Computed values

crystal, symmetry, case, method, remark, result, measured
cubic Rb2LiLuF6, Fm-3m, -, r²SCAN0, -, average volume per atom 15.0 Å³/atom, -
tetragonal CoFeO2, I41/amd, -, r²SCAN+U, -, average volume per atom 10.0 Å³/atom, -
tetragonal Hg3ICl, I4mm, -, rev-vdW-DF2, -, ΔHf -0.26 eV/atom, -
monoclinic Li2MgSnSe4, P2/m, -, HSE, -, computed Eg 0.50 eV, Li2MgSnSe4 (orthorhombic): band gap = 2.62 eV
rhombohedral Ba3Ho2O6, R-3c, compare: mixture, GGA-PBEsol, 4f levels left out, volume calculated with the PBEsol functional 17.24 Å³/atom; E_form at the PBEsol level -3.095 eV/atom, -
hexagonal ordered K0.5Na0.5Se, P63/mmc, -, HSE, -, computed Eg 1.55 eV, -
trigonal lithium hexafluorotitanate, P-31m, -, r²SCAN, -, net spin moment 0.00 μ_B/atom, -
rhombohedral zinc fluorotitanate, R-3, no spin, r²SCAN, -, average volume per atom 13.0 Å³/atom, -
Rb2GeAs2, Ibam, -, r²SCAN+rVV10, -, ΔHf -0.52 eV/atom, -
monoclinic MnFeO3, Cc, -, r²SCAN+U, -, energy of the lowest non-ferromagnetic order relative to the ferromagnetic state -136 meV per magnetic atom, -
HfOs2Si2, I4/mmm, -, r²SCAN, -, average volume per atom 15.6 Å³/atom, -
rhombohedral Li5Ge2, R-3m, -, r²SCAN, -, ΔHf -0.39 eV/atom, -
tetragonal Ba4PbBi2, I-42d, -, r²SCAN, -, average volume per atom 44.0 Å³/atom, -
B2 ScRu, Pm-3m, -, r²SCAN, -, net spin moment 0.00 μ_B/atom, -
monoclinic RhPdPtSi, C2/m, no spin, r²SCAN, -, D_calc 12.69 g/cc; cohesive energy 5.50 eV/atom; total DOS at the Fermi energy 0.566 per eV per atom, -
orthorhombic Zn2BeMoN4, Pna21, -, r²SCAN+rVV10, -, D_calc 5.58 g/cc; E_hull (compound itself excluded from the hull) 27 meV per atom; cohesive energy 4.62 eV/atom, -